At the PBE level, the (010) MoTiP₂ surface in Imm2 (8.3 Å film) shows a surface energy of 2.45 J m⁻².
According to r2SCAN, the (101) Bi₂O₂Te surface in I4/mmm (7.7 Å film) (remark: doubtful: it includes the strain energy of another functional's geometry) has a surface energy of 0.43 J m⁻².
According to PBEsol, the (001) surface of PtPdTe4 in P21/c (6.6 Å film) has a surface energy of 0.35 J m⁻².
According to vdW-DF, the (010) WTa₂CN₂ surface in Amm2 (4.4 Å film) (remark: doubtful: it includes the strain energy of another functional's geometry) has a surface energy of 3.42 J m⁻².
At the PET-MAD-S 1.6 (machine-learned potential) level, the (010) Al₃AgTaTi surface in Amm2 (8.0 Å film) shows a surface energy of 1.95 J m⁻².
At the PBEsol level, the (100) Mo₂AsP surface in Pmn2₁ (6.5 Å film) shows a surface energy of 2.06 J m⁻².
According to PET-OMat-S (machine-learned potential), the (110) In₄CuAg surface in Cmme (7.0 Å film) has a surface energy of 0.47 J m⁻².
At the MACE-MPA-0 (machine-learned potential) level, the (111) fluorite-type CuAl₂ surface (13.2 Å film) shows a surface energy of 1.14 J m⁻².
According to PBEsol, the (100) NbS₂ surface in P4₂/mnm (12.0 Å film) has a surface energy of 0.57 J m⁻².
According to r2SCAN, the (100) Pb₃STe₂ surface in I4/mmm (11.1 Å film) (remark: doubtful: it includes the strain energy of another functional's geometry) has a surface energy of 0.30 J m⁻².
At the PBEsol level, the (001) PdCoSi₂ surface in P2₁ (9.3 Å film) (remark: doubtful: it includes the strain energy of another functional's geometry) shows a surface energy of 1.54 J m⁻².
According to PBE, the (001) MoGe surface in P2₁3 (4.9 Å film) (remark: doubtful: it includes the strain energy of another functional's geometry) has a surface energy of 1.46 J m⁻².
According to MACE-MPA-0 (machine-learned potential), the (110) L21 MnCo₂Ti surface (4.1 Å film) has a surface energy of 1.85 J m⁻².
At the SCC-DFTB (tight binding) level, the (001) β-tin Si surface (6.6 Å film) shows a surface energy of 0.90 J m⁻². In the lab, Si (Fd-3m) shows a surface energy of 1.23 J/m² ({111} implied).
According to r2SCAN, the (010) M'-TaLuO₄ surface (10.8 Å film) (remark: doubtful: it includes the strain energy of another functional's geometry) has a surface energy of 0.80 J m⁻².
According to r2SCAN, the (010) SnSrS₃ surface in Pnma (5.8 Å film) has a surface energy of 0.50 J m⁻².
According to PBE, the (110) face-centered cubic Ti surface (17.2 Å film) (remark: doubtful: it includes the strain energy of another functional's geometry) has a surface energy of 1.86 J m⁻². Experimentally, Ti (phase not stated) has a mean surface energy of 1.7 J/m² (high temperature, printed temperature unit doubtful).
According to PBEsol, the (001) Cd₂Au₃ surface in C2/m (9.5 Å film) has a surface energy of 0.98 J m⁻².
According to LAK, the (112̄0) CuPt-type AlInP₂ surface (8.1 Å film) (remark: doubtful: it includes the strain energy of another functional's geometry) has a surface energy of 0.82 J m⁻².
At the r2SCAN level, the (010) ZrHfN₂ surface in C2/m (8.1 Å film) (remark: doubtful: it includes the strain energy of another functional's geometry) shows a surface energy of 2.90 J m⁻².
At the PBEsol level, the (010) ZrHfSi₂ surface in Pmc2₁ (5.2 Å film) shows a surface energy of 2.51 J m⁻².
At the r2SCAN+rVV10 level, the (110) TaHfB₂ surface in P4/mmm (4.7 Å film) (remark: doubtful: it includes the strain energy of another functional's geometry) shows a surface energy of 2.52 J m⁻².
At the optB88-vdW level, the (112̄0) 211 MAX phase AlTi₂C surface (4.6 Å film) (remark: doubtful: it includes the strain energy of another functional's geometry) shows a surface energy of 2.68 J m⁻².
According to PBE+D3(BJ), the (112̄0) HgCdSTe surface in P3m1 (8.7 Å film) (remark: doubtful: it includes the strain energy of another functional's geometry) has a surface energy of 0.26 J m⁻².
According to r2SCAN, the (112̄0) In₂PSb surface in R3̄m (4.0 Å film) (remark: doubtful: it includes the strain energy of another functional's geometry) has a surface energy of 0.41 J m⁻².
At the PBEsol level, the (001) surface of orthorhombic CuS in Cmcm (5.5 Å film) (remark: doubtful: it includes the strain energy of another functional's geometry) shows a surface energy of 0.95 J m⁻².
At the PBEsol level, the (112̄0) BiAl₃AsSb surface in P3m1 (6.4 Å film) shows a surface energy of 0.59 J m⁻².
At the PET-OMAD-S (machine-learned potential) level, the (110) TiHf₃CN₃ surface in P4mm (11.3 Å film) shows a surface energy of 1.50 J m⁻².
According to PBE, the (001) pyrite-type CuSe₂ surface (9.1 Å film) (remark: doubtful: it includes the strain energy of another functional's geometry) has a surface energy of 0.08 J m⁻².
According to MEAM (force field), the (100) D022 Al₃Ti surface (7.7 Å film) has a surface energy of 1.50 J m⁻².
According to LDA, the (112̄0) SnCdPAs surface in R3m (6.4 Å film) (remark: doubtful: it includes the strain energy of another functional's geometry) has a surface energy of 0.69 J m⁻².
According to PW91, the (001) surface of β-MoB in Cmcm (7.7 Å film) (remark: doubtful: it includes the strain energy of another functional's geometry) has a surface energy of 3.50 J m⁻².